Simulation summary

Compound  Symmetry  System  Method  Remark  Result
yttrium nickel boride (Y2Ni6B)  Fm-3m, #225  -  MACE-MPA-0 (machine-learned potential)  without LO-TO splitting  highest phonon wavenumber at q = 0 (without LO–TO splitting) 498 cm^-1
Hg3SSeTe  Imm2, #44  As atom occupying a S lattice site, substituted fraction x = 1/5  r2SCAN+D3(BJ)-ATM  doubtful  total spin moment ms of the cell 0.500 μ_B; largest single-site spin moment (m_max) 0.098 μ_B
ZrGeO4  P21/c  (010) surface, 9.3 Å film  MACE-MPA-0 (machine-learned potential)  -  surface energy γ 0.87 J/m2
Al3Ga2P5  Imm2  -  DFT (PBEsol)  -  incompressibility 86 GPa
Ba2NiSi3  P-62m  Ga substituting for Si (site 1 of 2), 1 in 18  DFT (PBEsol)  -  substitution energy E_sub 0.34 eV
AgZnGaTe3  P1  -  PET-OMat-S (machine-learned potential)  -  V/N 31.1 A^3/atom
Ir2Al8Ge  C2/m  (010) surface, 7.1 Å film  r2SCAN meta-GGA  -  calculated E_gap 0.00 eV
InGaAsSb  Cm  (010) surface, 4.3 Å film  HSE06 hybrid DFT  -  calculated minimum direct energy gap 2.096 eV
CrPd6Sn  P4/mmm  neutral Pd vacancy (next to 8 Pd and 4 Sn), 32-atom cell  DFT (PBEsol)  -  DOS within ~0.4 eV of EF 0.911 states/eV per atom; spin polarisation of the electronic states near the Fermi level 46.91 %; total spin moment ms of the cell 11.44 μ_B; largest single-site spin moment (m_max) 2.911 μ_B
magnesium iron germanide (MgFe6Ge4)  R-3m, #166  -  MACE-MPA-0 (machine-learned potential)  -  formation enthalpy -0.11 eV per atom
PbCdSeTe  P1  neutral Te interstitial, 36-atom cell, from the pure elements  MACE-MPA-0 (machine-learned potential)  doubtful: it includes the strain energy of another functional's geometry  E_form 0.68 eV
InGaBAs3  P1  neutral In-on-Ga antisite (site 1 of 2), 24-atom cell, from the pure elements  DFT (PBEsol)  -  E_form 0.28 eV
Cd4SeTe3  Pc  Bi substituting for Te (site 2 of 3), 1 in 12  BLYP  -  calculated energy of the lowest unoccupied state relative to the highest occupied state 0.000 eV
YScSb  P4/nmm  (100) surface, 4.3 Å film  DFT (PBEsol)  -  DOS within ~0.2 eV of EF 1.736 states/eV per atom
lead tin sulfide (PbSnS2)  -  (10-10)-cut slab, around 8 Å thick, {211} surface in the parent cubic setting  mBEEF  -  EA 4.04 eV
scandium zinc aluminum germanide (Sc3ZnAl3Ge2)  P31m, #157  neutral Sc self-interstitial, supercell size: 27 atoms  HSEsol  -  DOS within ~0.4 eV of EF 0.405 states/eV per atom